Compound	Space group	Functional	Result
InBiBa2Se5	Cmc21, orthorhombic	r2SCAN+rVV10	NN In–Se separation 2.55 Å; NN Bi–Se separation 2.73 Å; NN Ba–Se separation 3.26 Å
Cs2NaCrF6	R-3m	r2SCAN+U	NN Cr–F separation 1.92 Å; NN Na–F separation 2.25 Å; NN Cs–F separation 3.11 Å
V2Te9	C2/c, monoclinic	r2SCAN+rVV10	nearest-neighbour Te–Te distance 2.67 Å; NN V–Te separation 2.79 Å
UCuKS3	Cmcm, orthorhombic	r²SCAN	NN Cu–S separation 2.29 Å; NN U–S separation 2.73 Å; NN K–S separation 3.23 Å
MgAl2Te4	I-4	r2SCAN+rVV10	NN Al–Te separation 2.63 Å; NN Mg–Te separation 2.80 Å
V6SrO11	Cc, monoclinic	r2SCAN+U	NN V–O separation 1.75 Å; NN Sr–O separation 2.69 Å
LiBeAs	P4/nmm	r²SCAN	NN Be–As separation 2.32 Å; NN Li–As separation 2.65 Å
LiBaF3	Pm-3m	r²SCAN	NN Li–F separation 1.99 Å; NN Ba–F separation 2.82 Å
barium diuranate (BaU2O7)	I41/amd, tetragonal	r²SCAN	NN U–O separation 1.87 Å; NN Ba–O separation 2.89 Å
CaMnSe2O8	I-4m2, tetragonal	r2SCAN+U	NN Se–O separation 1.64 Å; NN Mn–O separation 2.31 Å; NN Ca–O separation 2.34 Å
SrI2·H2O	Pnma	r²SCAN	NN O–H separation 0.97 Å; NN Sr–O separation 2.68 Å; NN H–I separation 2.92 Å
lead(IV) oxide (PbO2)	Pnma, orthorhombic	r²SCAN	NN Pb–O separation 2.20 Å
TaLa3O7	Cmmm, orthorhombic	r²SCAN	NN Ta–O separation 1.98 Å; NN La–O separation 2.34 Å
Al5Mo	P6322, hexagonal	r²SCAN	nearest-neighbour Al–Al distance 2.74 Å; NN Mo–Al separation 2.74 Å
NaFe(SO4)F·2H2O	P21/m, monoclinic	r2SCAN+U	NN H–O separation 0.98 Å; NN S–O separation 1.46 Å; NN Fe–F separation 2.00 Å; NN Na–F separation 2.26 Å
ThNI	P4/nmm	r2SCAN+rVV10	NN Th–N separation 2.35 Å; NN Th–I separation 3.51 Å
LaCuO3	Pm-3m	r²SCAN	NN Cu–O separation 1.92 Å; NN La–O separation 2.72 Å
UCu2Ba2S5	C2/m, monoclinic	r²SCAN	NN Cu–S separation 2.30 Å; NN U–S separation 2.68 Å; NN Ba–S separation 3.08 Å
AgMgS2O8	P21/c, monoclinic	r²SCAN	NN S–O separation 1.46 Å; NN Mg–O separation 2.04 Å; NN Ag–O separation 2.11 Å
T′-La438	-	r2SCAN+U	NN Ni–O separation 2.01 Å; NN La–O separation 2.38 Å
FePSe	P21/c	r²SCAN	NN Fe–P separation 2.29 Å; NN Fe–Se separation 2.30 Å
CeNa2S3	C2/m, monoclinic	r²SCAN	NN Ce–S separation 2.73 Å; NN Na–S separation 2.82 Å
Sr2MnZrS5	Cmc21	r²SCAN	NN Mn–S separation 2.32 Å; NN Zr–S separation 2.50 Å; NN Sr–S separation 2.94 Å
PtZnBa3O6	R-3c, rhombohedral	r²SCAN	NN Pt–O separation 2.04 Å; NN Zn–O separation 2.21 Å; NN Ba–O separation 2.62 Å